First-principles data

Task: estimate the DFT-LDA result for ZrTi3C2S2 [P3m1].
Answer: ΔEf -1.49 eV/atom

Task: estimate the HSE06 hybrid DFT result for Mg2La4TlGaN2 [I4/mmm].
Answer: ΔEf -0.79 eV/atom